Computed values

| Formula | Symmetry | System | Theory | Result |
|---|---|---|---|---|
| KGaSbH | P3m1 | temperature: 600, bands: hse06, carriers: electrons, doping: 19 | strained cells' levels (r2SCAN, without spin-orbit coupling) | deformation potential Ξ of the conduction band 6.6 eV |
| ClGaSSi₆ | #156 | temperature: 300, bands: hse06, carriers: electrons, doping: 19 | strained cells' levels (r2SCAN, without spin-orbit coupling) | deformation potential Ξ of the conduction band 3.4 eV |
| Cu₃PdTaTe₄ | #215 | temperature: 300, bands: hse06, carriers: electrons, doping: 19 | strained cells' levels (r2SCAN, without spin-orbit coupling) | deformation potential Ξ of the conduction band 2.3 eV |
| AgCd₂InSe₄ | #31 | temperature: 300, carriers: electrons, doping: 19 | r²SCAN | deformation potential Ξ of the conduction band 4.2 eV; electronic contribution to the dielectric constant as entered in AMSET 7.1 |
| Bi3Se2S2Cl | C2/m | - | strained cells' levels (r2SCAN, without spin-orbit coupling) | deformation potential Ξ of the conduction band 3.0 eV |
| olivine GeMg₂O₄ | - | temperature: 300, bands: hse06, carriers: electrons, doping: 19 | strained cells' levels (r2SCAN, without spin-orbit coupling) | deformation potential Ξ of the conduction band 3.2 eV |
| AgScSe₂ | #166 | temperature: 600, bands: hse06, carriers: electrons, doping: 19 | strained cells' levels (r2SCAN, without spin-orbit coupling) | deformation potential Ξ of the conduction band 1.5 eV |
| alpha-N₄Si₃ | - | temperature: 300, bands: hse06, carriers: electrons, doping: 19 | strained cells' levels (r2SCAN, without spin-orbit coupling) | deformation potential Ξ of the conduction band 3.1 eV |